Formula & Symmetry & Case & Method & Onset voltage of reduction relative to sodium [V] & Na capacity of the first reduction step [mAh/g] & Oxidation potential vs. Na metal [V] & Na capacity of the first oxidation step [mAh/g] \\
\hline
Na2ZnO2 & Pbcn & metal: Na & r²SCAN & 0.43 & 47 & 1.91 & 93 \\
NaMgAlF6 & Imma & metal: Na & r²SCAN & 1.06 & 85 & 6.22 & 142 \\
Na3SbS4 & Cmc21 & metal: Na & r²SCAN & 1.86 & 84 & 2.14 & 168 \\